PET-OMat-S (machine-learned potential) run on NbMnSi2 in Pmn2_1, #31 (remark: without LO-TO splitting) finished: highest Γ-point phonon frequency = 431 1/cm
PBE+D3 run on rutile zinc(II) fluoride in P4_2/mnm, #136, uniaxial strain ∥ [001]: +3%, transverse dimensions constant finished: effective mass of electrons = 0.42 m_e
PBE+SOC run on gallium monosulfide, isolated sheet finished: VBM depth below vacuum = 6.27 eV
PBE0 run on CdSnSi2O7 in C2 finished: calculated electronic band gap = 5.09 eV